Computed values

compound; space group; functional; result
francium manganese bromide FrMnBr3; No. 194; HSE06; calculated bandgap energy 4.7 eV
Cl3P2SbSr6; No. 12; r²SCAN+rVV10; "average Bader volume of Sr 20.9 Å³; average Bader volume of Sb 53.2 Å³; average Bader volume of P 42.9 Å³; average Bader volume of Cl 36.6 Å³"
Sc-Zn-Al compound Sc2ZnAl3; No. 194; r2SCAN; "Sc-site V_zz -0.63 ×10²¹ V/m²; quadrupole asymmetry parameter for scandium 0.00; magnitude of C_Q(Sc) 3.33 MHz; highest NQR transition frequency for Sc 0.713 MHz; Zn-site V_zz 1.91 ×10²¹ V/m²; quadrupole asymmetry parameter for zinc 0.00"
Sc-Zn-In compound Sc2Zn15In2; No. 166; r2SCAN; "dip position in the reflection spectrum 690 nm; reflectivity at the bottom of the spectral dip 61 %"